Computed values

Formula & Symmetry & System & Method & Result \\
\hline
As4CdGa4Se & No. 160 & C-for-As substitution (C_As), Wyck. 3a, frac. coords. 0 0 0.85 & r2SCAN with HSE06 band edges & (-1/0) level relative to the valence band maximum 0.04 eV; (-1/0) level's depth below the conduction band minimum 1.07 eV \\
Cu4SiP8 & I41/a & interstitial H & r2SCAN with HSE06 band edges & (-1/+1) level relative to the valence band maximum 1.27 eV; (-1/+1) level's depth below the conduction band minimum 0.66 eV \\